Computed values

Q: What does LDA give for a (110) film of NaTl (about 8 Å thick)?
A: The density of states within about 0.2 eV of the Fermi level is 0.561 states/eV per atom.

Q: What does PBEsol give for the Ti4CN(100) surface (I-4m2) (film 6.2 angstroms in thickness)?
A: The density of states within about 0.2 eV of the Fermi level is 0.741 states/eV per atom.

Q: What does PBEsol give for ZrN (zirconium nitride) (P63/mmc)?
A: The density of states within about 0.2 eV of the Fermi level is 0.261 states/eV per atom.

Task: estimate the PBE result for the (010) facet of V-Mo compound VMo4 (Fmmm) (film 8.9 angstroms in thickness).
Answer: density of states within about 0.2 eV of the Fermi level 0.952 states/eV per atom